Computed values

* K6S4Zn in P6_3mc, +1.5% uniaxial strain along [11-20], other dimensions held: PBE mean electron mass 0.35 electron masses